Calculated properties

PBEsol on r²SCAN+rVV10 geometries predicts that an unsupported (101) nanosheet comprising 8 cationic layers of m-Hf0.5Zr0.5O2 (P21/c) (3 H2O adsorbed on each side of the slab per 41 Å² cell, alternating Hf and Zr cation planes) (remark: not checked against measurements; sensitive to the arrangement of H) has a magnitude of the difference between its faces' vacuum levels of 0.01 eV.